Simulation summary

- tetragonal BaTiO3 in P4mm, interstitial C: r²SCAN with HSE06 band edges (remark: the perfect host is probably unstable at 0 K; a lower state may be missing; such peaks were too low in GaN) emission peak if radiative (hole capture at charge 0) 1.27 eV
- c-boron arsenide, Cl_As: r²SCAN with HSE06 band edges (remark: a lower state may be missing; such peaks were too low in GaN) emission peak if radiative (electron capture at charge +1) 0.79 eV
- cubic Y2O3 in Ia-3, Pb on Y's site, on the 8a site with 6 O neighbours at a mean 2.28 Å: r²SCAN with HSE06 band edges (remark: such peaks were too low in GaN; this method missed its lab check on levels) emission peak if radiative (electron capture at charge +1) 1.65 eV
- ordered In0.75Al0.25As in #215, Ti_Al, atomically ordered alloy: r²SCAN+rVV10 with HSE06 band edges (remark: such peaks were too low in GaN; this method missed its lab check on levels) emission peak if radiative (hole capture at charge 0) 0.68 eV
- ordered Ga0.125Al0.875N in #8, Fe_Ga, atomically ordered alloy: r²SCAN with HSE06 band edges (remark: such peaks were too low in GaN; this method missed its lab check on levels) emission peak if radiative (hole capture at charge -1) 3.06 eV
- m-zirconia, N_O, Wyckoff 4e, neighbour shell 3 × Zr + 1 × O, d_avg = 2.21 Å: r²SCAN with HSE06 band edges (remark: such peaks were too low in GaN; this method missed its lab check on levels) emission peak if radiative (electron capture at charge 0) 2.18 eV
- alpha-tellurium dioxide in #92, Sn_Te: r²SCAN with HSE06 band edges (remark: a charge may not be stable; such peaks were too low in GaN) emission peak if radiative (hole capture at charge -1) 1.27 eV
- h-boron nitride, Co_B: r²SCAN+rVV10 with HSE06 band edges (remark: such peaks were too low in GaN; this method missed its lab check on levels) emission peak if radiative (hole capture at charge -1) 2.48 eV
- 4H-silicon carbide in #186, Ta_C, site 2a, first coordination shell 4 × Si, average site–Si distance 1.89 Å: r²SCAN with HSE06 band edges (remark: such peaks were too low in GaN) emission peak if radiative (electron capture at charge +2) 1.36 eV
- hafnium oxide in #29, Bi_Hf: r²SCAN with HSE06 band edges (remark: such peaks were too low in GaN; this method missed its lab check on levels) emission peak if radiative (electron capture at charge +1) 3.12 eV
- zinc-blende BP in F-43m, Ru on B's site: r²SCAN with HSE06 band edges (remark: such peaks were too low in GaN) emission peak if radiative (hole capture at charge 0) 0.98 eV
- alpha-quartz SiO2 in P3221, interstitial H: r²SCAN with HSE06 band edges (remark: such peaks were too low in GaN) emission peak if radiative (hole capture at charge -1) 2.40 eV
- B-niobium pentoxide, Al_i: r²SCAN with HSE06 band edges + a polaron self-interaction correction (remark: a lower state may be missing; such peaks were too low in GaN) emission peak if radiative (hole capture at charge +2) 2.68 eV
- cubic calcium fluoride, vanadium-for-Ca substitution: r²SCAN with HSE06 band edges (remark: such peaks were too low in GaN; this method missed its lab check on levels) emission peak if radiative (hole capture at charge 0) 3.56 eV
- zircon-type hafnium silicate, Ru_i: r²SCAN with HSE06 band edges (remark: a lower state may be missing; a charge may not be stable; such peaks were too low in GaN) emission peak if radiative (hole capture at charge +1) 2.11 eV
- α-alumina in #167, Ca_Al: r²SCAN with HSE06 band edges + a polaron self-interaction correction (remark: such peaks were too low in GaN; this method missed its lab check on levels) emission peak if radiative (electron capture at charge 0) 4.69 eV